{"compound": "titanium niobium carbide TiNb4C4", "space_group": "I4/m, No. 87", "system": "(001) surface plane, slab thickness = 8.9 Å", "method": "r²SCAN", "E_vac − EF [eV]": 3.73}